Zr15IrSi16 (space group #5) by r2SCAN meta-GGA -> mass per unit volume 5.99 g cm⁻³, energy relative to competing phases 81 meV/atom, crystal binding energy relative to isolated atoms 6.11 eV atom⁻¹, total DOS at the Fermi energy 0.36 per eV per atom
Ba5Re3O15I (space group #185) by r2SCAN+rVV10 -> self-trapped electron level depth 1.58 eV, electron self-trapping energy 0.78 eV, Re-centered electron polaron level depth 1.58 eV
L12-ordered AgAu3 by r2SCAN+rVV10 -> magnetic moment 0.00 μ_B/atom
Pb7Ni8GaI8O48 (space group #1) by HSE06 hybrid DFT -> formation enthalpy -0.69 eV atom⁻¹
La2Rh2In (space group #127) by r2SCAN+rVV10 -> formation enthalpy -0.77 eV atom⁻¹
Zr4InN2 (space group Cmcm) by r2SCAN meta-GGA -> modulus of elasticity in shear 91 GPa, Young's modulus E 231 GPa
CrZr3(P2O7)4 (space group #1) by r2SCAN meta-GGA (remark: the magnetic order is undecided) -> magnetic moment 0.05 μ_B/atom
Zr4O (space group R-3), (11-26) surface by r2SCAN+rVV10 -> work function 3.79 eV
Ta6Nb(14-50) surface (space group #148) by r2SCAN meta-GGA -> surface energy σ 2.53 J/m^2
Nb2Te3 (space group #12), no spin by r2SCAN+rVV10 -> mass per unit volume 7.62 g cm⁻³, crystal binding energy relative to isolated atoms 4.75 eV atom⁻¹, total DOS at the Fermi energy 0.406 per eV per atom
Ga2AlAsTe3 (space group #8) by r2SCAN+rVV10 -> mass per unit volume 5.18 g cm⁻³, energy relative to competing phases 37 meV/atom, crystal binding energy relative to isolated atoms 3.31 eV atom⁻¹
AgMg2InSe4 (space group #8), sulfur at the selenium position by the study of a defect (r2SCAN+rVV10, against HSE06's band edges) -> E_f(defect) at EF = (EV + EC)/2 for the most favorable chemical potentials 0.14 eV